First-principles data

Ag1 Ga1 O4 Zn2 (I-42m), at 16 GPa / PBEsol / calculated band gap E_g: 0.00 eV
Cl8 Hg2 K2 Pd1 (C2/m) / PBEsol+DMFT / calculated band gap E_g: 1.77 eV